First-principles data

BiGdSrBaO6 (space group P-1) by DFT-r2SCAN => free path beyond which half of the heat is carried at 300 K by the Boltzmann equation in r2SCAN 22.8 nm, share of the heat-carrying phonons' scattering that is by four-phonon collisions at 300 K by the Boltzmann equation in r2SCAN 17.9 %